First-principles data

Crystal & Space group & Method & Remark & Result \\
\hline
trigonal Sn3Te2Se & No. 164 & r2SCAN+rVV10 & - & volume 30 Å³/atom \\
monoclinic SrBa5O6 & No. 12 & r2SCAN + SOC & - & valence spin splitting 0.00 meV; valence spin splitting coefficient α 0.00 eV Å; conduction spin splitting 0.00 meV; conduction spin splitting coefficient α 0.00 eV Å \\
tetragonal CaBaSb & No. 129 & r2SCAN+rVV10 & metallic, and in good metals electrons carry most of the heat & bulk over shear modulus 1.57; longitudinal sound speed 3.55 km/s; transverse sound speed 2.09 km/s; mean sound speed 2.31 km/s; Debye temperature 207 K; minimum lattice thermal conductivity 0.39 W/(m K) \\
Y2NiIrGa4 & Amm2 & r2SCAN meta-GGA & - & mean Bader charge (Y) 1.68 e; mean Bader charge (Ni) -0.86 e; mean Bader charge (Ir) -1.73 e; mean Bader charge (Ga) -0.19 e \\
monoclinic C9H14ClNO6 & No. 15 & r2SCAN+rVV10 & - & electron effective mass 5.50 m_e \\
C13H8Br2ClNO & P-1 & r2SCAN+rVV10 & - & volume 12 Å³/atom \\
Cs2KGeBr5 & Cmc21 & r2SCAN+rVV10 & - & quadrupole coupling size (Ge) 27.7 MHz; highest NQR line (Ge) 4.57 MHz \\
tetragonal Ga3Ag4MgLa2 & No. 115 & r2SCAN meta-GGA & - & shear modulus 19.9 GPa; Young's modulus 54.8 GPa; Poisson ratio 0.38; density 7.20 g/cm³; hydrostatic bulk modulus 73.7 GPa; universal anisotropy index 1.3 \\
CuMn2V3(PO4)6 & P1 & r2SCAN+U & - & distance to the next valence band of its spin 0.62 eV \\
RbFeS2 & Immm & r2SCAN+rVV10 & - & gap slope with pressure -21.1 meV/GPa; calculated gap slope with log volume 0.41 eV; calculated least direct gap slope with log volume 0.51 eV; log moment slope with log volume 0.22; hydrostatic bulk modulus 19.3 GPa \\
tetragonal PdIr3Sc4 & No. 123 & r2SCAN meta-GGA & metallic, and in good metals electrons carry most of the heat & bulk over shear modulus 3.39; longitudinal sound speed 4.65 km/s; transverse sound speed 2.14 km/s; mean sound speed 2.41 km/s; Debye temperature 280 K; minimum lattice thermal conductivity 0.76 W/(m K) \\
Mg6AgGa5 & Cmmm & r2SCAN meta-GGA & - & permittivity at 633 nm (ε1) -16; permittivity at 633 nm (ε2) 12 \\
Mg2Ir2Ga & Immm & r2SCAN meta-GGA & - & formation energy -0.5 eV/atom \\
tetragonal ZnCo2 & No. 139 & r2SCAN meta-GGA & - & permittivity at 633 nm (ε1) -11; permittivity at 633 nm (ε2) 25 \\
tetragonal In4K & No. 139 & r2SCAN meta-GGA & - & states at the Fermi level 0.24 per eV per atom \\
tetragonal SnSr4Te5 & No. 79 & r2SCAN+rVV10 & - & distance to the next valence band 0.80 eV \\